amorphous Al2O3 on amorphous InGaZnO4, O atom (bonded to 1 H at 0.96 Å, 1 In at 2.14 Å and 1 Zn at 2.26 Å; bonded to the added H; 4.7 Å into the amorphous InGaZnO4 from the interface) at C on O's site with added H (charge +5; 2.7 Å into the amorphous InGaZnO4 from the interface) in a stack by HSE06 ΔSCF (remark: atoms' shifts narrowly missed their lab check; one small model of the interface; includes a wider rearrangement of the stack; atoms move off their sites) => core-level O 1s binding-energy shift (relative to the same atom without the defect) 2.31 eV
HfO2(001) (monoclinic, clean surface), O atom (bonded to H and C, and to Hf of the surface; donating an H bond to O) of intact adsorbed iPrOH, coverage 0.95 per nm² by HSE06 ΔSCF on r²SCAN+rVV10 geometries (remark: not checked against measurements; the surface is metastable, as it has a lower form; at best metastable, as a reacted form is lower; a bond of the surface opens) => core-level O 1s binding-energy shift (relative to O bonded to H and C in gaseous iPrOH) 0.39 eV